- LaMg2Ru (Cmcm, #63): r2SCAN spectral width of the indefinite-permittivity range 0.00 eV, average imaginary part of the interband relative permittivity (800–2500 nm) 34
- FeGa2NiPt2Ti2 (P-4m2, #115): r2SCAN shortest Fe–Ga bond length 2.63 Å, shortest Ni–Ga bond length 2.63 Å, shortest Pt–Ga bond length 2.63 Å, shortest Ti–Ni bond length 2.63 Å, shortest Ti–Pt bond length 2.63 Å
- MnPt4CuGa2 (P4/mmm): r2SCAN resistivity × MFP, worst axis 19.9 ×10⁻¹⁶ Ω m²
- VW3(PO4)6 (P1): HSE06 calculated band gap 1.52 eV
- HAsO2 (Pna21): r²SCAN+rVV10 convex hull distance ΔE_hull 17 meV atom⁻¹, E_coh 3.97 eV atom⁻¹, ρ 3.63 g/cm³
- C8H10CdK2N2 (C2/c, #15): r²SCAN+rVV10 shear modulus μ 5.4 GPa, modulus of elasticity 13.8 GPa, Poisson's ratio σ 0.29, ρ 1.74 g/cm³, B 10.6 GPa, elastic anisotropy (universal index) 0.61
- MnH2S2 (C2/m): r²SCAN+rVV10 average atomic basin volume of manganese from Bader analysis 8.8 Å3, average atomic basin volume of hydrogen from Bader analysis 10.2 Å3, average atomic basin volume of sulfur from Bader analysis 25.2 Å3
- Fe6AlSi (P4/mmm): r2SCAN resistivity × MFP, worst axis 9.50 ×10⁻¹⁶ Ω m², spin polarization of the current 70 %
- La3Al2O7 (I4/mmm): r2SCAN EFG tensor eigenvalue V_zz for Al 0.56 ×10²¹ V/m², EFG asymmetry parameter η at the Al site 0.00, unsigned quadrupole coupling constant (QCC) of Al 1.97 MHz, highest-frequency Al NQR line 0.591 MHz
- Zr6RhGe2 (P-62m): r2SCAN Zr 4d orbital occupancy per atom 3.0, Zr 4d-band center vs. E_F (occupied states) -1.63 eV, Rh 4d orbital occupancy per atom 8.2, Rh 4d-band center vs. E_F (occupied states) -3.32 eV, Ge 4s orbital occupancy per atom 1.4, Ge 4s-band center vs. E_F (occupied states) -8.70 eV
- BCu2FeO5 ludwigite: r²SCAN+U atomic volume 9.8 A^3/atom
- HfPTe (Immm, #71): r2SCAN P–P nearest-neighbor distance 2.24 Å, shortest Hf–P bond length 2.68 Å, shortest Hf–Te bond length 2.95 Å